{"compound": "Na2Ge3O6", "space_group": "#148", "method": "r²SCAN", "mass per unit volume [g cm⁻³]": 4.61, "E_hull (compound itself excluded from the hull) [meV per atom]": 87, "atomization energy per atom [eV atom⁻¹]": 4.54}
{"compound": "barium titanium selenide (BaTiSe3)", "space_group": "#186", "method": "r2SCAN+rVV10", "mass per unit volume [g cm⁻³]": 5.42, "atomization energy per atom [eV atom⁻¹]": 4.82}
{"compound": "intermetallic ZrPd2Zn", "space_group": "#225", "method": "r²SCAN", "mass per unit volume [g cm⁻³]": 9.41, "atomization energy per atom [eV atom⁻¹]": 4.51, "N(EF) [per eV per atom]": 0.57}
{"compound": "intermetallic Fe2RhAl2", "space_group": "#65", "method": "r²SCAN", "mass per unit volume [g cm⁻³]": 6.99, "E_hull (compound itself excluded from the hull) [meV per atom]": 64, "atomization energy per atom [eV atom⁻¹]": 4.93, "N(EF) [per eV per atom]": 0.51}